Ta2Nb3Ge (space group Cmmm) by PET-OMat-S (machine-learned potential) → shear modulus (Hill average) 49.06 GPa, Young's modulus (Hill average) 134.3 GPa, highest zone-centre vibration of the computed cell 222.7 cm⁻¹, energy of mixing from Nb5Ge and Ta5Ge in the Cmmm structure 0.661 meV/atom, Poisson's ratio (Hill average) 0.369, longitudinal speed of sound in a polycrystal 4.617 km/s
Ba6Mg2In (space group Fmmm) by PET-MAD-S 1.6 (machine-learned potential) → shear modulus (Hill average) 8.99 GPa, Young's modulus (Hill average) 21.82 GPa, Poisson's ratio (Hill average) 0.214, longitudinal speed of sound in a polycrystal 2.566 km/s, transverse speed of sound in a polycrystal 1.548 km/s, elastic Debye temperature 139.7 K
La$_2$CdZnSbPO$_2$ (space group I2$_1$2$_1$2$_1$, #24) by MACE-MPA-0 (machine-learned potential) → shear modulus (Hill average) 29.57 GPa, Young's modulus (Hill average) 78.03 GPa, highest zone-centre vibration of the computed cell 460.3 cm⁻¹, energy of mixing from La2CdZnSb2O2 and La2CdZnP2O2 in the P-4m2 structure 19.30 meV/atom, Poisson's ratio (Hill average) 0.319, longitudinal speed of sound in a polycrystal 4.173 km/s
TaTi$_2$Mo$_5$ (space group P4$_2$/mmc, #131) by MACE-MPA-0 (machine-learned potential) → shear modulus (Hill average) 60.49 GPa, Young's modulus (Hill average) 165.8 GPa, elastic constant C11 367.8 GPa, elastic constant C12 137.8 GPa, elastic constant C13 136.9 GPa, elastic constant C33 359.9 GPa
Zr$_2$Ta$_2$NbFe (space group C2/m, #12) by MACE-MPA-0 (machine-learned potential) → shear modulus (Hill average) 51.48 GPa, Young's modulus (Hill average) 137.9 GPa, highest zone-centre vibration of the computed cell 156.5 cm⁻¹, energy of mixing from Zr2Nb3Fe and Zr2Ta3Fe in the R-3m structure 1.678 meV/atom, Poisson's ratio (Hill average) 0.339, longitudinal speed of sound in a polycrystal 4.522 km/s
LaPbSbO$_6$ (space group P312, #149) by SevenNet-l3i5 (machine-learned potential) → shear modulus (Hill average) 44.61 GPa, Young's modulus (Hill average) 118.9 GPa, elastic constant C11 207.9 GPa, elastic constant C12 115.5 GPa, elastic constant C13 82.98 GPa, elastic constant C33 131.9 GPa
thallium antimony ditelluride (TlSbTe$_2$) (space group C2/m, #12) by DFT-PBEsol (remark: doubtful: it relaxed to a cell whose proportions differ from the given one's by over 8%) → shear modulus (Hill average) 21.99 GPa, Young's modulus (Hill average) 54.94 GPa, Poisson's ratio (Hill average) 0.249, longitudinal speed of sound in a polycrystal 2.973 km/s, transverse speed of sound in a polycrystal 1.719 km/s, elastic Debye temperature 178.2 K
TiMoCoAl (space group F-43m) by DFT (LDA) (remark: doubtful) → shear modulus (Hill average) 36.70 GPa, Young's modulus (Hill average) 103.0 GPa, elastic constant C11 201.7 GPa, elastic constant C12 162.8 GPa, elastic constant C44 56.11 GPa, Poisson's ratio (Hill average) 0.402
MgZn3S3Te (space group Pm) by PET-OMat-S (machine-learned potential) → shear modulus (Hill average) 24.01 GPa, Young's modulus (Hill average) 63.16 GPa, Poisson's ratio (Hill average) 0.315
CaY$_4$Pt$_5$ (space group P4/mmm, #123) by PET-OMAD-S (machine-learned potential) → shear modulus (Hill average) 37.99 GPa, Young's modulus (Hill average) 101.0 GPa, elastic constant C11 146.1 GPa, elastic constant C12 78.28 GPa, elastic constant C13 74.29 GPa, elastic constant C33 143.1 GPa
Sr$_4$CaO$_5$ (space group I4/m, #87) by rigid-ion Morse (force field) → shear modulus (Hill average) 44.96 GPa, Young's modulus (Hill average) 114.1 GPa, elastic constant C11 167.6 GPa, elastic constant C12 48.16 GPa, elastic constant C13 31.17 GPa, elastic constant C33 182.4 GPa
GaAl$_3$P$_3$Bi (space group R3m, #160) by DFT-PBEsol → shear modulus (Hill average) 37.23 GPa, Young's modulus (Hill average) 95.08 GPa, elastic constant C11 129.1 GPa, elastic constant C12 45.86 GPa, elastic constant C13 40.06 GPa, elastic constant C33 129.6 GPa
Sc$_2$V$_2$AsP$_3$O$_{16}$ (space group Cm, #8) by PET-OMat-S (machine-learned potential) → shear modulus (Hill average) 57.09 GPa, Young's modulus (Hill average) 141.7 GPa, highest zone-centre vibration of the computed cell 1088 cm⁻¹, energy of mixing from ScVP2O8 and ScVAs2O8 in the C2/m structure 6.029 meV/atom, Poisson's ratio (Hill average) 0.241, longitudinal speed of sound in a polycrystal 6.855 km/s
HfZrSe$_4$ (space group P2/m, #10) by r²SCAN+D3(BJ) → shear modulus (Hill average) 18.10 GPa, Young's modulus (Hill average) 46.05 GPa, energy of mixing from ZrSe2 and HfSe2 in the R-3m structure 0.776 meV/atom
Zn$_2$STe (space group I$\bar{4}$2d, #122) by SG4 → shear modulus (Hill average) 27.53 GPa, Young's modulus (Hill average) 72.01 GPa, elastic constant C11 85.67 GPa, elastic constant C12 50.00 GPa, elastic constant C13 51.50 GPa, elastic constant C33 84.94 GPa
Sr$_2$Ag$_2$Ga (space group C2/c, #15) by PET-MAD-S 1.6 (machine-learned potential) → shear modulus (Hill average) 15.15 GPa, Young's modulus (Hill average) 40.36 GPa, Poisson's ratio (Hill average) 0.332, longitudinal speed of sound in a polycrystal 3.241 km/s, transverse speed of sound in a polycrystal 1.625 km/s, elastic Debye temperature 181.6 K
ZrSiS$_4$ (space group P2/m, #10) by r²SCAN+D3(BJ) → shear modulus (Hill average) 24.51 GPa, Young's modulus (Hill average) 60.81 GPa, energy of mixing from SiS2 and ZrS2 in the P-3m1 structure 143.9 meV/atom, Poisson's ratio (Hill average) 0.241
K$_2$Zn$_2$ScInCl$_{12}$ (space group C2, #5) by PET-MAD-S 1.6 (machine-learned potential) → shear modulus (Hill average) 9.42 GPa, Young's modulus (Hill average) 24.41 GPa, highest zone-centre vibration of the computed cell 310.5 cm⁻¹, energy of mixing from KZnInCl6 and KZnScCl6 in the P312 structure 0.440 meV/atom, Poisson's ratio (Hill average) 0.295, longitudinal speed of sound in a polycrystal 3.510 km/s
Sb6S4Se2Te3 (space group Cm) by PET-MAD-S 1.6+D3(BJ) (machine-learned potential) → shear modulus (Hill average) 17.46 GPa, Young's modulus (Hill average) 43.81 GPa, Poisson's ratio (Hill average) 0.255
cobalt metaborate (CoB$_2$O$_4$) (space group C2/c, #15) by DFT-PBEsol (remark: not the ground state) → shear modulus (Hill average) 120.6 GPa, Young's modulus (Hill average) 304.5 GPa, largest spin moment on one atom 2.563 μB, Poisson's ratio (Hill average) 0.263
Zr3O2 (space group R-3c) by MACE-MPA-0 (machine-learned potential) → shear modulus (Hill average) 79.24 GPa, Young's modulus (Hill average) 208.2 GPa, elastic constant C11 288.1 GPa, elastic constant C12 138.2 GPa, elastic constant C13 136.5 GPa, elastic constant C33 281.4 GPa
Co$_4$Pd$_5$PtNi$_2$ (space group P1, #1) by EAM (force field) → shear modulus (Hill average) 59.65 GPa, Young's modulus (Hill average) 161.8 GPa, highest zone-centre vibration of the computed cell 261.1 cm⁻¹, energy of mixing from Co2Pd3Ni and Co2Pt3Ni in the Cm structure 17.83 meV/atom, Poisson's ratio (Hill average) 0.356, longitudinal speed of sound in a polycrystal 4.832 km/s
BaNiSn (space group P213) by PET-OMat-S (machine-learned potential) → shear modulus (Hill average) 13.20 GPa, Young's modulus (Hill average) 35.95 GPa, elastic constant C11 61.16 GPa, elastic constant C12 34.53 GPa, elastic constant C44 13.12 GPa, Poisson's ratio (Hill average) 0.362
In$_3$GaAs$_2$Sb$_2$ (space group Amm2, #38) by DFT-PBEsol → shear modulus (Hill average) 24.55 GPa, Young's modulus (Hill average) 63.31 GPa, Poisson's ratio (Hill average) 0.289, Vickers hardness (empirical estimate) 3.707 GPa, longitudinal speed of sound in a polycrystal 3.844 km/s, transverse speed of sound in a polycrystal 2.093 km/s
Rh$_8$Pt (space group I4/mmm, #139) by SevenNet-0 (machine-learned potential) → shear modulus (Hill average) 64.65 GPa, Young's modulus (Hill average) 179.3 GPa, elastic constant C11 372.7 GPa, elastic constant C12 180.8 GPa, elastic constant C13 238.5 GPa, elastic constant C33 312.4 GPa
BeSiP$_2$ (space group I$\bar{4}$2d, #122) by PBEsol+D3(BJ)-ATM → shear modulus (Hill average) 71.99 GPa, Young's modulus (Hill average) 175.1 GPa, elastic constant C11 172.9 GPa, elastic constant C12 66.23 GPa, elastic constant C13 67.85 GPa, elastic constant C33 176.7 GPa
Zr$_2$Ru$_3$NiSi$_3$ (space group Amm2, #38) by PET-OMat-S (machine-learned potential) → shear modulus (Hill average) 75.66 GPa, Young's modulus (Hill average) 200.5 GPa, Poisson's ratio (Hill average) 0.325, longitudinal speed of sound in a polycrystal 6.134 km/s, transverse speed of sound in a polycrystal 3.124 km/s, elastic Debye temperature 423.0 K
AgAuPdSn (space group P3m1, #156) by SevenNet-0 (machine-learned potential) → shear modulus (Hill average) 8.38 GPa, Young's modulus (Hill average) 24.45 GPa, elastic constant C11 104.8 GPa, elastic constant C12 91.07 GPa, elastic constant C13 91.37 GPa, elastic constant C33 145.4 GPa
LiNi$_2$Cu$_9$ (space group P$\bar{3}$m1, #164) by SevenNet-l3i5 (machine-learned potential) → shear modulus (Hill average) 47.75 GPa, Young's modulus (Hill average) 128.1 GPa, highest zone-centre vibration of the computed cell 473.9 cm⁻¹, energy of mixing from LiCu3 and NiCu3 in the Pm-3m structure -17.46 meV/atom, Poisson's ratio (Hill average) 0.341, longitudinal speed of sound in a polycrystal 4.882 km/s
Rb$_2$MgSnTe$_4$ (space group I$\bar{4}$2m, #121) by SevenNet-l3i5 (machine-learned potential) → shear modulus (Hill average) 5.24 GPa, Young's modulus (Hill average) 14.16 GPa, elastic constant C11 24.05 GPa, elastic constant C12 10.85 GPa, elastic constant C13 9.17 GPa, elastic constant C33 36.93 GPa
YAuSi (space group Cmc2$_1$, #36) by PET-OMAD-S (machine-learned potential) → shear modulus (Hill average) 43.21 GPa, Young's modulus (Hill average) 112.5 GPa, Poisson's ratio (Hill average) 0.302, longitudinal speed of sound in a polycrystal 4.197 km/s, transverse speed of sound in a polycrystal 2.235 km/s, elastic Debye temperature 273.5 K
Nb2Ta3Al (space group R-3m) by PET-MAD-S 1.6 (machine-learned potential) → shear modulus (Hill average) 72.09 GPa, Young's modulus (Hill average) 188.2 GPa, elastic constant C11 257.1 GPa, elastic constant C12 114.5 GPa, elastic constant C13 107.7 GPa, elastic constant C33 274.2 GPa